First-principles data

Crystal	Space group	Case	Theory	N(E) within ~0.2 eV of EF [states/eV per atom]
MgPtO2(11-20)	No. 166	5.9 Å thick	DFT-PBE	1.072